Computed values

monoclinic Ga2O3 (β phase, C2/m) with a substitutional Mo density of 6.3×10²⁰/cm³ (1.67% of the Ga lattice sites) (periodic array of neutral dopants, site beside 6 O, at the undoped r2SCAN lattice, no spin-orbit coupling) was studied in TASK on r2SCAN geometries (remark: not checked against measurements), where its calculated mean energy of the second-lowest majority-spin Mo d level in the gap (above the valence band edge) equals 2.84 eV, its calculated bottom of the second-lowest majority-spin Mo d level in the gap (above the valence band edge) equals 2.83 eV, its calculated top of the second-lowest majority-spin Mo d level in the gap (above the valence band edge) equals 2.85 eV, its filling of the second-lowest majority-spin Mo d level in the gap equals 100 % and its share on Mo of the second-lowest majority-spin Mo d level in the gap equals 79 %.
Within DD-r2SCAN, a vacancy on the carbon sublattice paired with boron substituting for silicon in 3C-SiC (in its lowest form at each charge) (remark: not checked against measurements) is found to have a relaxation volume (charge state +1, electron reservoir at the VBM) of -6.7 Å³, an Ω_rel for q = +1 with E_F at the conduction-band minimum of -7.0 Å³, a rate of change of the formation energy with equibiaxial tensile strain in (001), charge +1, Fermi level at the top of the valence band of 132 meV/%, a strain derivative of the defect formation energy for uniaxial stress along [110] (tensile strain positive), charge state +1, E_F at the VBM, minimum over defect orientations of 14 meV/% and a formation energy change per unit tensile strain under [110] uniaxial stress, highest value over orientations, q = +1, E_F at the valence band maximum of 126 meV/%.
Within r2SCAN, an O atom (bonded to 1 In and 2 Ga; 2.62 Å from the defect) at interstitial H (charge -1; as H on metal; nearest metals In at 1.9 Å, In at 2.1 Å, Ga at 3.1 Å, Zn at 3.3 Å and Zn at 3.5 Å) in amorphous InGaZnO4 of low density (5.24 g/cm³) (remark: such values missed their lab check; a learned potential made the glass; usually not the lowest form at this charge) is found to have a C_Q (e²qQ/h) of ¹⁷O of 6.05 MHz and an electric field gradient asymmetry parameter of 0.39.
Within PBEsol, polar orthorhombic (Pca21) ZrO2 with Ti on 12.5% of the cation sites ((001) film at -2% biaxial strain, one quasi-random Zr28Ti4O64 cell, single domain, axis 1 the long one and 3 along the polarization as counted from fluorite) (remark: not checked against measurements) is found to have an e33 of -0.97 C/m², an e31 of -1.39 C/m², an e32 of -2.24 C/m², an e15 of -0.20 C/m² and an e24 of 1.02 C/m².
Within r2SCAN, Rh on Ag's site at the intrinsic stacking fault on (111) in Ag (Fm-3m) (remark: not checked against measurements) is found to have an E_seg at the site nearest the fault plane, negative for binding of 0.038 eV and a minimum segregation energy among sites near the fault, negative if attractive of 0.000 eV.
Within r2SCAN, an O atom (bonded to 3 In and 1 Zn; 3.07 Å from the defect) at an O vacancy (charge +2; the missing O was bonded to 3 In and 1 Zn; nearest metals Zn at 2.3 Å, In at 2.3 Å, In at 2.4 Å, In at 2.7 Å and Zn at 3.1 Å) in a-In–Ga–Zn–O with cation ratio In:Ga:Zn = 10:1:1 (remark: not checked against measurements; a learned potential made the glass; without the cell's charged background, about 0.2 eV higher per unit of positive charge; with the core hole its sign may differ) is found to have an initial-state oxygen 1s core-electron binding energy minus its mean value in the film without defects of 0.68 eV and an initial-state ΔBE(O 1s) vs. the same atom without the defect of 0.37 eV.
Within B2GP-PLYP-D3(BJ)//ωB97X-D3(BJ), gaseous Si(O)MeF (name: fluoro(methyl)oxosilicon) (remark: not checked against measurements) is found to have a vertical IP of 11.07 eV, an IP_ad of 10.51 eV, an adiabatic EA of 0.73 eV and a vertical detachment energy (VDE) of the anion of 1.77 eV.
Within transition-state theory on rev-vdW-DF2//r2SCAN+rVV10, the reaction MoO2Cl2 → MoO2Cl* + Cl* at a full inhibitor layer of ethanethiol (bound by EtSH → C2H5S* + ½ H2; 5.0 per nm²), less one molecule per cell, on bare TiN(100) (1.78 nm² cell, gas at 10 Pa) (remark: not checked against measurements; from a constrained structure, not a true saddle; its electronic state is in doubt; the inhibitors move aside, over an unknown barrier; with estimated vibrations) is found to have an Arrhenius activation energy of the reaction from the adsorbed state at 400 °C of 0.64 eV, a log10 of the first-order rate constant for reaction of the adsorbed species, in s⁻¹, at 400 °C of 8.5 and a log10 of the forward rate per site in s⁻¹ at 400 °C, ignoring the reverse reaction of 4.2.
trifluoroacetylacetone (enol) adsorbed on Si(100)-(2×1), with one H on each dimer atom (coverage 0.85 per nm², intact) was studied in ωB97M-V//r2SCAN+rVV10 (remark: not checked against measurements; at best metastable, as a reacted form is lower in r2SCAN+rVV10), where its E_ad (negative values indicate attraction to the surface) equals -0.46 eV.
Within HSE06 on r2SCAN geometries, an In atom (bonded to 5 O; 3.20 Å from the defect) at an O vacancy holding one H (charge -1; as H on metal; the missing O was bonded to 3 In; nearest metals In at 2.1 Å, In at 2.4 Å, In at 2.5 Å, In at 3.2 Å and In at 3.6 Å) in amorphous In2O3 (remark: such values missed their lab check, which had only other elements; a learned potential made the glass; it may ionize in a larger cell; metals trap two of the electrons, and in HSE06 such forms are almost never as stable as charge +1; includes a lasting rearrangement of the glass; the sign means little, as η is near 1) is found to have an indium-115 quadrupolar coupling C_Q of 339 MHz.
Within r2SCAN ΔSCF on r2SCAN+rVV10 geometries, a surface Ru atom (bonded to H, 6 Al and 4 Ru, and to Si of the adsorbate; 0.2 Å above the adsorbate-free surface's top heavy atom) beside reacted SiH(NMe2)3 (split into C6H18N3Si (on Ru) and H (on Ru)) on pristine RuAl(110) (coverage 1.00 per nm²) (remark: its lab check passed, but had no case like this; other products may be lower) is found to have a ruthenium 3d5/2 core-electron binding energy shift (ΔCEBE) from the same level in the substrate of 0.30 eV, an initial-state contribution to the Ru 3d5/2 core-level shift relative to the substrate peak of 0.24 eV and a Ru 3d5/2 final-state shift vs. the substrate line of 0.06 eV.
the gas-phase dissociative electron attachment e⁻ + Zr(SiH3)4 → Zr(SiH3)3⁻ + SiH3 was studied in B2GP-PLYP-D3(BJ)//ωB97X-D3(BJ) (remark: not checked against measurements), where its E_th (thermochemical, 0 K) equals 0.49 eV.
Within HSE06, chlorine substituting for oxygen in amorphous indium gallium zinc oxide (In:Ga:Zn = 2:1:2) (Fermi level at the conduction band minimum, against ½Cl2 and ½O2) (remark: a learned potential made the glass; not checked against measurements; some of its traps are shallow in r2SCAN, and may ionise in a larger cell) is found to have a SD of E_form over sites (charge state -1) of 1.5 eV.
The reaction AsH3(g) → AsH2* + H* (dissociative adsorption) at the two atoms of one dimer (bare Si and bare Si) on clean 2×1-reconstructed Si(001) surface with one Sn atom at the nearest like surface site to which the reaction site is not bonded (2.36 nm² cell) was studied in transition-state theory on rev-vdW-DF2//r2SCAN+rVV10 (remark: r2SCAN+rVV10 missed its lab check on barriers; the adsorbed state is at another site), where its log10 of the rate constant in s⁻¹ from the adsorbed state at 400 °C equals 8.6, its log10 of the rate constant in s⁻¹ from the adsorbed state at 600 °C equals 9.5, its log10 of the rate constant in s⁻¹ from the adsorbed state at 800 °C equals 10.1 and its log10 of the rate constant in s⁻¹ from the adsorbed state at 1000 °C equals 10.5.
Within RPBE//rev-vdW-DF2, the reaction Si2H6* + Br* → SiH3SiH2* + HBr* on Si-terminated C54-TiSi2(111) precovered with 8.8 Br per nm² (1.36 nm² cell) (remark: the surface itself rearranges; an adsorbed state may be short-lived; the layer rearranges into a higher form than its reference, and a lower one may exist; the layer has a lower arrangement that the search missed; the barrier may be too high, as the path starts above the reactants' lowest state; the layer rearranges into a lower form than its reference; the search may have missed a lower arrangement of the layer; may include a further rebuilding of the surface; the layer is metastable) is found to have an activation barrier for the back reaction starting from separately adsorbed products of 1.04 eV.
Within optB88-vdW//rev-vdW-DF2, an adlayer of atomic Rh on Si-terminated MnP-type RhSi(011) (axes b < a < c) (1.58 nm² cell) (remark: not checked against measurements; lies above a mixture of thinner and denser layers in rev-vdW-DF2) is found to have an adsorbate formation energy averaged over the layer, 2.5 nm⁻², taking Rh(s) as the zero of energy for Rh of 0.48 eV and an adsorbate formation energy averaged over the layer, 5.1 nm⁻², taking Rh(s) as the zero of energy for Rh of 0.45 eV.
Silicon at an interstitial site in 2H-AlN (charge +4, no free-carrier scattering, 1e20 defects/cm³, 300 K, relaxation-time approximation) was studied in HSE06 (partly with r2SCAN force constants) + T-matrix and Boltzmann transport (remark: the same calculation in r2SCAN missed its lab check on dopants that give free carriers; the defect's scattering is probably a little low; rough, as an atom is too loosely held to be harmonic), where its phonon frequency at 50% thermal conductivity accumulation equals 3.3 THz and its MFP at the 50% point of the phonon thermal conductivity accumulation function equals 310 nm.
gaseous SiHFCl⁺ (singlet, cation of: chlorofluorosilyl radical) was studied in ωB97X-D3(BJ), where its d(Si–H) equals 1.459 Å, its d(Si–F) equals 1.539 Å, its d(Si–Cl) equals 1.930 Å, its angle subtended at Si by Cl and F equals 119 degrees, its angle subtended at Si by Cl and H equals 124 degrees and its angle subtended at Si by F and H equals 117 degrees.
Al(Me-amd)Cl adsorbed on Al/Co-terminated CoAl(110) (Me-amd: N,N'-dimethylacetamidinate) was studied in RPBE//rev-vdW-DF2 (remark: the same calculation in rev-vdW-DF2 missed its lab check), where its formation energy w.r.t. Al(s) + CH4(g) + NH3(g) + HCl(g) + H2(g) equals 2.30 eV.
Within B2GP-PLYP-D3(BJ)//ωB97X-D3(BJ), gaseous CCl2 (name: dichloromethylene) (remark: not checked against measurements) is found to have a vertical electron affinity (VEA) of 1.23 eV and a vertical detachment energy (VDE) of the anion of 1.99 eV.
Within HSE06, niobium substituting for indium in zinc-blende InAs (No. 216) (remark: this method missed its lab check) is found to have a lowest stable net charge of 0.00 e.
Within DD-RSH-CAM, antimony substituting for sulfur in zinc-blende ZnS (No. 216) (remark: this method missed its lab check on levels) is found to have a luminescence band width at 300 K for capture of an electron by the defect with charge 0 of 0.38 eV.
(111) cleavage through a layer of substitutional Zr on Cu sites in Cu (No. 225) (4.52 Zr per nm² or 1 per 4 primitive cells of the plane, neutral cell, cut between atomic planes 2.06 Å apart) was studied in PBEsol on rescaled r2SCAN geometries (remark: not checked against measurements), where its change in work of separation per Zr solute atom vs. the undoped crystal, without surface relaxation equals -0.38 eV, its maximum traction under rigid separation (estimated at the r2SCAN peak-traction opening) equals 21.3 GPa and its relative shift of the maximum traction from the pure-crystal value, estimated at the opening of maximum traction in r2SCAN equals -10.1 %.
Within HSE06 on r2SCAN+rVV10 geometries, t-phase Hf0.5Zr0.5O2 (P42/nmc) with 3.12% Ca (cation-site basis) and 1.56% compensating O vacancies (O-site basis) (clamped to the polar phase's (111) plane at -1% biaxial strain, in its own lowest orientation, one quasi-random Zr16Hf15CaO63 cell) (remark: not checked against measurements; the tetragonal cell is distorted, and is tetragonal only on average) is found to have a HOMO offset relative to the polar Pca2_1 film, with levels aligned at the anions of -0.03 eV and a conduction-band-minimum shift from the polar Pca21 film's value, anion-aligned of 0.43 eV.